crystal	symmetry	case	functional	remark	result
orthorhombic CdAs	Pbca, No. 61	(001) slab	DFT-r2SCAN	-	γ_surf 0.48 J m-2
orthorhombic CaTiInSi2	Cmc2_1, No. 36	-	DFT-r2SCAN	-	magnetization M 0.00 μB per atom
monoclinic Si3O4	P2, No. 3	-	DFT-r2SCAN	-	magnetization M 0.00 μB per atom
tetragonal Fe6AlGe	P4/mmm, No. 123	-	DFT-r2SCAN	-	magnetization M 1.84 μB per atom
monoclinic Zr5TiN2	C2, No. 5	-	DFT-r2SCAN	-	magnetization M 0.00 μB per atom
monoclinic Ge2TcO6	P2_1/c, No. 14	-	DFT-r2SCAN	-	elastic shear modulus 122 GPa; tensile modulus 314 GPa
tetragonal Ag3InHfO5	P4mm, No. 99	-	DFT-r2SCAN	the magnetic order is undecided	magnetization M 0.07 μB per atom
orthorhombic V2RuSi6	Cccm, No. 66	-	DFT-r2SCAN	-	bulk modulus B 202 GPa
HfP2S6	Fdd2	-	DFT-r2SCAN	-	magnetization M 0.00 μB per atom
orthorhombic FeGeS2	C222, No. 21	-	r2SCAN+rVV10	-	mass per unit volume 3.84 g/cm^3; formation energy ΔEcp relative to the most competing phases 28 meV/atom; cohesive energy 4.19 eV per atom
orthorhombic Rb2Au2Sn	Fdd2, No. 43	-	DFT-HSE06	-	calculated energy band gap 0.60 eV
Mn2Te3	P-31c	-	DFT-r2SCAN	-	enthalpy of formation -0.46 eV per atom
tetragonal La5Ru2Bi	I4/mcm, No. 140	(101) slab	DFT-r2SCAN	perhaps lowered by a distortion	γ_surf 0.68 J m-2
hexagonal CuHfO3	P6_3/mmc, No. 194	-	r2SCAN+U	-	mass per unit volume 8.68 g/cm^3; formation energy ΔEcp relative to the most competing phases 250 meV/atom
triclinic V2WO7	P-1, No. 2	-	r2SCAN+U+rVV10	-	cell volume per atom 10.8 A^3/atom
monoclinic CuHg3AlO5	P2_1, No. 4	-	r2SCAN+rVV10	-	enthalpy of formation -1.19 eV per atom
orthorhombic Ga3VO6	Pbca, No. 61	-	r2SCAN+U	-	calculated smallest direct gap 1.85 eV
orthorhombic Zn3Sb2P4	Pna2_1, No. 33	-	r2SCAN+rVV10	-	cell volume per atom 22.7 A^3/atom
tetragonal Co2Pd3Zn4	I4/mmm, No. 139	-	DFT-r2SCAN	-	elastic shear modulus 48 GPa; tensile modulus 131 GPa
monoclinic MnZr3N5	C2/m, No. 12	-	DFT-r2SCAN	-	enthalpy of formation -1.47 eV per atom
triclinic YAgTa2Te6	P-1, No. 2	-	r2SCAN+rVV10	-	cell volume per atom 28.1 A^3/atom
tetragonal ZnInTe	P-4m2, No. 115	-	r2SCAN+rVV10	-	enthalpy of formation -0.25 eV per atom
HoCdMnScO6	P21	-	r2SCAN+U	-	enthalpy of formation -2.86 eV per atom
Pd5Te4	P321	-	r2SCAN+rVV10	-	calculated energy band gap 0.00 eV